DFT results

SrZnF4 [Cmc21] by HSE06 hybrid DFT → calculated minimum vertical gap between the valence and conduction bands 7.15 eV
HgInAlTe4 [I-4] by HSE06 hybrid DFT → calculated minimum vertical gap between the valence and conduction bands 1.74 eV
Rb7CaLu6F27 [R3] by HSE06 hybrid DFT → calculated minimum vertical gap between the valence and conduction bands 7.58 eV
aluminum niobate [P2/c] by r2SCAN meta-GGA → calculated minimum vertical gap between the valence and conduction bands 3.84 eV
half-Heusler LiMgAs by r2SCAN meta-GGA → calculated minimum vertical gap between the valence and conduction bands 2.38 eV
MgGeO2F2 [Cmmm] by HSE06 hybrid DFT → calculated minimum vertical gap between the valence and conduction bands 5.73 eV
Ti(SeO3)2 [P-3] by r²SCAN+rVV10 → calculated minimum vertical gap between the valence and conduction bands 2.85 eV
spinel magnesium indium selenide by HSE06 hybrid DFT → calculated minimum vertical gap between the valence and conduction bands 1.83 eV
Zn2In(BO3)Cl2 [R32] by HSE06 hybrid DFT → calculated minimum vertical gap between the valence and conduction bands 4.70 eV
antimony oxybromide [C2/m] by HSE06 hybrid DFT → calculated minimum vertical gap between the valence and conduction bands 2.86 eV
Ba2AlSbO6 [Fm-3m] by HSE06 hybrid DFT → calculated minimum vertical gap between the valence and conduction bands 3.43 eV, calculated band gap with SOC 3.43 eV, mass per unit volume 6.87 g/cm3, energy relative to competing phases 43 meV atom⁻¹
lithium azide (LiN3) by HSE06 hybrid DFT → calculated minimum vertical gap between the valence and conduction bands 5.60 eV, mass per unit volume 1.84 g/cm3, energy relative to competing phases 89 meV atom⁻¹ [observed: density = 1.83 g/cm³ (298 K)]